Dissolved Hf in Ag (space group Fm-3m) was studied in optB86b-vdW on r2SCAN geometries (remark: the same calculation in r2SCAN missed its lab check on differences between solutes), where its equilibrium Ea for diffusion via vacancies, from the ground-state site equals 1.92 eV.